formula	symmetry	method	Ni(II) ³T2 crystal-field band energy [eV]	E(³T_1(F)) of Ni²⁺ [eV]	Ni²⁺ ³A_2 → ³T_1(P) transition energy [eV]
Ga12Mg11Y10O44	P-1, No. 2	NEVPT2	0.85	1.45	3.11
TaZnAsO6	P312, No. 149	NEVPT2	0.68	1.17	2.91